We ran rev-vdW-DF2 on the reaction Co(EtCp)2* → Co(cyclo[C(CHCH3)CHCHCHCH])(EtCp)* + H* on Al/Co-terminated CoAl(110) precovered with 1.9 CH3CH(CH2)CH3 per nm² (1.6 nm² cell) (remark: this method missed its lab check on clean surfaces' barriers; the program warned about an electronic state; any barrier to entering the layer is left out) and found that its apparent activation barrier, referenced to the gas-phase reactant is -0.78 eV. When the Σ9 (221)[1-10] symmetric tilt grain boundary in rock-salt ZrN is calculated with RPBE (remark: not checked against measurements), the separation work is 2.44 J/m². When Mg on Y's site in YAl3N4 [Cm] (an ordered alloy) is calculated with DD-RSH-CAM (remark: this method missed its lab check), the maximum stable charge state, q_max is 1 e and the lowest stable defect charge state is -1 e. When amorphous In-Ga-Zn oxide (In:Ga:Zn = 1:1:2) is calculated with DFT-r2SCAN (remark: a learned potential made the glass), the percentage of Zn atoms with coordination number 3 is 3 %, the percentage of Zn atoms with coordination number 4 is 81 %, the percentage of Zn atoms with coordination number 5 is 16 % and the percentage of Zn atoms with coordination number 6 is 0 %. When the aqueous cleavage of the Si-O bond of Si(CH2NH2)(OH)2-OSiH3 (a cluster model of a low-k film or a silane's monolayer) by acid hydrolysis with H3O⁺ (3 further explicit waters, etchant at 1 mol/L, associative path) is calculated with B3LYP-D4/C-PCM (remark: this method missed its lab check), the free energy difference at 25 °C between the two points that fix the ωB97M-V barrier (upper minus lower) is 85.3 kJ mol⁻¹. We ran r²SCAN+rVV10 on a shorted thin-film capacitor of wurtzite-structured ZnO(0001) with Nb-terminated NbN(111) as top and bottom electrodes (8 cation planes thick, rock-salt NbN strained to fit the film, single domain) (remark: not checked against measurements; an interface reacted; carriers spilled into the film in r2SCAN+rVV10, so barriers and fields reflect a pinned band edge, not the interface) and found that its ratio of the out-of-plane polarization in the middle of the film to that of the bulk is 103 %. When the reactant complex of the gas-phase abstraction Si(CH3)3(N(CH3)2) + OH → Si(CH3)3(N(CH2)(CH3)) + H2O (doublet) is calculated with ωB97M-V//ωB97X-D3(BJ) (remark: not checked against measurements), the enthalpy relative to the separated reactants at 298 K is -33.7 kJ mol⁻¹. We ran ωB97M-V/SMD//B3LYP-D4 on the second TS of Si-N bond scission by H₂SO₄ in aqueous solution (Si(NHSiH₃)₂(OH)-NHSiH₃ cluster model of silicon nitride) (3 further explicit waters, etchant at 1 mol/L, its parts already together, associative path; at this point: H transfer) and found that its Si-N Wiberg bond order (bond to the leaving group) is 0.42, its central Si atomic charge (IAO) is 1.75 e and its q_IAO(leaving N) is -0.93 e. When Hf on Si's site next to interstitial H in alpha-quartz SiO2 [P3221] (net spin 0 μB at charge +1 and 1 μB at charge 0) is calculated with DD-r²SCAN (remark: one charge is never the lowest (negative U)), the mass-weighted lattice relaxation ΔQ between the +1 and 0 charge states is 4.73 amu^½ Å and the maximum atomic displacement between charge states +1 and 0 is 0.38 Å. We ran DFT-HSE06 on the O-site N dopant in a-InGaZnO₄ (at an O site originally bonded to Ga at 1.90 Å, Zn at 2.13 Å, In at 2.18 Å, In at 2.25 Å) (remark: a learned potential made the glass; not checked against measurements, and a related check on crystals missed; one site in one model) and found that its transition level ε(-/+) measured from the VBM is 1.59 eV. When bis(ethylcyclopentadienyl)ruthenium adsorbed on a full inhibitor layer of (dimethylamino)trimethylsilane (bound by SiMe3(NMe2) + H* → SiC3H9* + C2H7N; 2.0 per nm²) on OH/NH-covered β-Si₃N₄(0001), with 6.0 OH nm⁻² and 6.0 NH nm⁻² (1.50 nm² cell, gas at 10 Pa) is calculated with transition-state theory on optB88-vdW//r²SCAN+rVV10 (remark: not checked against measurements; the slab has a lower form; with estimated vibrations), the log10 θ_eq of the intact molecule at 250 °C, neglecting reactions is -7.0. We ran rev-vdW-DF2//r²SCAN+rVV10 on the ligand transfer F* + GaCl3 → Cl* + GaFCl2, which hands Cl to a top Zr atom (originally bonded to 5 F and 3 O) on fluorinated m-ZrO₂(1̄11) with 18.0 F/nm² (1.33 nm² cell) (remark: not checked against measurements; the starting site has a lower form; the surface is metastable, as it has a lower form) and found that its adsorption energy E_ads prior to reaction, with negative values for exothermic adsorption is -0.69 eV. When subsurface N interstitial in Cu(100) (1.7 N atoms/nm², most stable site 2.15 to 4.3 Å deep) is calculated with rev-vdW-DF2, the lowest of the three N normal-mode frequencies in a rigid host is 465 cm-1, the N vibrational frequency (second highest of three modes, frozen lattice) is 514 cm-1 and the ν_max(N) (highest of 3 modes, fixed host) is 519 cm-1. We ran ωB97X-D3(BJ) on the gas-phase oxidative addition Ru(PhEt) + SiH2Cl2 → RuH(SiHCl2)(PhEt) (PhEt: ethylbenzene) and found that its silicon–hydrogen distance across the broken bond in the product is 2.22 Å, its MBO of the broken Si–H bond in the product is 0.17, its Ru-Si distance in the product (new bond) is 2.22 Å, its product Mayer bond order for the newly created Ru–Si bond is 0.98, its Ru-H distance in the product (new bond) is 1.61 Å and its product Mayer bond order for the newly created Ru–H bond is 0.76. We ran transition-state theory on ωB97M(2)//PBE0-D3(BJ) on the gas-phase reaction Ti(NiPr2)4 → Ti(NHiPr)(NiPr2)3 + propene (remark: not checked against measurements) and found that its log10 of the HPL rate constant k∞ in s⁻¹ at 200 °C is -18.0, its log10 of the HPL rate constant k∞ in s⁻¹ at 300 °C is -12.5 and its log10 of the HPL rate constant k∞ in s⁻¹ at 400 °C is -8.6. We ran DFT-PBEsol on the Ag(W) defect in W [Im3̄m] (remark: this method missed its lab check) and found that its Ω_rel is 0.9 Å^3, its biaxial strain coefficient of the formation energy, (110) plane, tensile strain positive is -21 meV/% and its dE_f/dε (uniaxial stress ∥ [100], tensile ε > 0) is -8 meV/%. We ran RPBE on r²SCAN+rVV10 geometries on one Ni atom on free-standing pristine monolayer 1H-MoS2, at 4% biaxial tension (remark: not checked against measurements) and found that its through-sheet diffusion barrier from where the atom lands is 2.31 eV. We ran binary-encounter-Bethe (BEB) theory on Hartree-Fock orbitals with an ωB97M-V threshold on gaseous RhI2 (name: rhodium diiodide) (remark: not checked against measurements; Hartree-Fock's electronic state may differ from DFT's; a ground state's spin is unsure) and found that its total ionization cross section at an incident electron energy of 70 eV is 14.6 Å², its total ionization cross section at an incident electron energy of 100 eV is 13.6 Å², its total ionization cross section at an incident electron energy of 200 eV is 10.2 Å², its total ionization cross section at an incident electron energy of 500 eV is 5.80 Å² and its total ionization cross section at an incident electron energy of 1000 eV is 3.48 Å². When the reaction CCHCHC* + O* → CCHCC* + OH* on Co(0001) is calculated with harmonic transition-state theory on r²SCAN+rVV10//rev-vdW-DF2 (remark: the same calculation in rev-vdW-DF2 missed its lab check on barriers; its magnetic state may differ from rev-vdW-DF2's), the base-10 logarithm of the per-site forward rate constant in s⁻¹ at 200 °C and unit coverages is -2.3, the base-10 logarithm of the per-site forward rate constant in s⁻¹ at 300 °C and unit coverages is 0.4, the base-10 logarithm of the per-site forward rate constant in s⁻¹ at 400 °C and unit coverages is 2.4 and the log10 of the reverse rate constant in s⁻¹ at 300 °C, per site at unit coverages is 0.6. We ran r²SCAN+rVV10 on the reaction 2 Bi (top layer) → Bi2(g) + a dimer vacancy (desorption of a group V dimer) at the two atoms of one dimer (bare Bi and bare Bi) on clean Si(001)-2×1, strained by −3.0% in its plane, with its top layer of Bi (2.22 nm² cell) (remark: for the first to leave a perfect terrace) and found that its ZPE correction to the reaction energy, with separated products as the final state is -0.05 eV. When gaseous GeI is calculated with PBE0-D3(BJ) (remark: spin-orbit coupling is treated only roughly), the molecular dipole is 1.37 D, the energy of the highest occupied molecular orbital is -5.20 eV, the calculated HOMO–LUMO gap is 1.95 eV, the zero-point vibrational correction is 1.5 kJ mol⁻¹, the S°(298 K) is 265 J/(mol K) and the ω of the strongest IR band (harmonic) is 243 cm-1. When anatase TiO2 with 1 Gd for Ti and 1 interstitial H in 8 formula units (lowest arrangement found, stress-free, space group P1) is calculated with r²SCAN+rVV10 (remark: not checked against measurements; 4f levels left out), the calculated E_gap is 2.72 eV. We ran ωB97M-V//ωB97X-D3(BJ) on the gas-phase dissociative ionization e⁻ + ReOCl → ReO + Cl⁺ + 2 e⁻ (remark: not checked against measurements; a ground state's spin is unsure; lacks the spin-orbit correction) and found that its thermochemical threshold at 0 K is 17.58 eV. We ran ωB97X-D3(BJ) on gaseous Zr(SiH3)(OMe)3 (name: trimethoxo(silyl)zirconium) and found that its Zr–Si distance is 2.736 Å, its distance between the central Zr atom and a coordinating O atom is 1.916 Å, its oxygen–zirconium–oxygen angle is 114 degrees, its O-Zr-Si bond angle (min.) is 104 degrees and its largest O–Zr–Si bond angle is 105 degrees.